RPBE ΔSCF on r²SCAN+rVV10 geometries gives a C atom (bonded to 3 H and N; one of 3 alike) of intact adsorbed NMe3 on bare cubic TaN(100), distorted (coverage 0.65 per nm²) (remark: its lab check passed, but had no case like this; the thin slab distorts; the surface is metastable, as it has a lower form; the slab is probably too thin, so it may be 0.4 eV off; the hole is probably overscreened in this small cell) a BE(C 1s) relative to the Fermi edge with single-line experimental calibration of 286.74 eV.
r²SCAN on HSE06 geometries gives La on Hf's site next to La on Hf's site in monoclinic HfO2 in P21/c (charge -1, spin 1/2, about C1 symmetry, nucleus: La with 7 O at 2.24 to 2.44 Å, part of the defect, 4.36 Å from the atom with the most spin) (remark: this charge is never the stable one; the isotropic part lacks core polarization) a ¹³⁹La isotropic hyperfine coupling constant of 11.9 MHz and an axial component T of the ¹³⁹La A-tensor (A∥ = a_iso + 2T) of 4.59 MHz.
HSE06 on r²SCAN geometries gives an In atom (bonded to 5 O and 1 H; to 6 O without the defect; 1.91 Å from the defect) at an O vacancy holding one H (charge -1; as H on metal; the missing O was bonded to 2 In and 2 Zn; nearest metals Zn at 1.9 Å, In at 2.1 Å, Zn at 2.7 Å, In at 3.0 Å and Ga at 3.2 Å) in amorphous InGaZnO_x (In/Ga/Zn molar ratio 1/1/2) (remark: such values missed their lab check, which had only other elements; a learned potential made the glass; metals trap two of the electrons, and in HSE06 such forms are almost never as stable as charge +1) a C_Q (e²qQ/h) of ¹¹⁵In of -186 MHz.
DFT-r2SCAN gives a gallium dangling bond back-bonded to three N atoms with an Cl atom added, near the interface of SiO2 on the polar faces of GaN (0.6 Å into the GaN from interface 1, the Ga face, (0001), of GaN against SiO2) (remark: one site in one model; one charge is only metastable; a lower structure may be missing; the passivant also bonds to other atoms; the passivant doesn't stay bonded at the defect; the defect moves or rebonds away from this site; the same calculation in HSE06 missed its lab check) a thermodynamic charge-state transition energy (+2/0) from the valence band top of GaN of -0.63 eV and a thermodynamic charge-state transition energy (+1/0) from the valence band top of GaN of -0.51 eV.